Simulation summary

We ran r2SCAN on Ba2V2Se5 [Cmcm] and found that its mass density is 4.92 g/cc, its energy above the convex hull of competing phases is 129 meV per atom, its cohesive energy (E_coh) is 4.39 eV per atom and its D(E_F) is 0.29 per eV per atom. When GaMn2Ge [No. 107] is calculated with r2SCAN, the mass density is 6.67 g/cc, the energy above the convex hull of competing phases is 88 meV per atom, the cohesive energy (E_coh) is 3.40 eV per atom and the D(E_F) is 0.32 per eV per atom. When alpha-SnO [P4/nmm] is calculated with r2SCAN+U+rVV10, the formation enthalpy is -1.45 eV per atom. When it is measured, the formation enthalpy is -68.4 kcal/mol (single crystal, 298 K). We ran r2SCAN on FeMn4CoN4 [No. 65] and found that its largest atomic magnetic moment is 3.40 μ_B, its spontaneous magnetization is 0.00 T, its abs(P(E_F)) is 0.00 % and its min(E_non-FM) − E_FM is -151 meV per magnetic atom. We ran r2SCAN+U on NbCoF6 [No. 14] and found that its volume per atom is 14.4 Å3/atom. We ran r2SCAN+rVV10 on In2FeSiSe6 [No. 193] and found that its formation enthalpy is -0.40 eV per atom. When Mg3Ge2O5(OH)4 [P31m] is calculated with HSE06+D3, the formation enthalpy is -1.98 eV per atom. When chondrodite Mg5Si2O8F2 is calculated with diffusion Monte Carlo on cohesion (with LDA's fixed nodes, against r2SCAN), the DMC correction to E_coh is 0.00 eV per atom. We ran r2SCAN on RuBi3Sr2O12 [No. 12] and found that its formation enthalpy is -1.53 eV per atom. We ran r2SCAN on Ni3MnMg2 [No. 166] and found that its volume per atom is 13.7 Å3/atom. When OsMg2TlO6 [No. 163] is calculated with HSE06, the calculated minimum direct band gap is 2.25 eV and the mass density is 7.51 g/cc. When VCaN2 [No. 166] is calculated with PBEsol (remark: the magnetic order is undecided), the magnetic moment per atom is 0.00 μB per atom.